With DFT (r2SCAN), we obtain for a sheet of In3GaSe3S (remark: doubtful) an ionization potential of 6.22 eV.
Calculations on the (110) facet of niobium monocarbide (NbC) (F-43m) (t_film = 6.8 Å) with DFT (PBE) (remark: doubtful: it includes the strain energy of another functional's geometry) yield a surface formation energy of 1.92 J m-2. In experiments on NbC (Fm-3m), the mean surface energy is 2.35 J/m².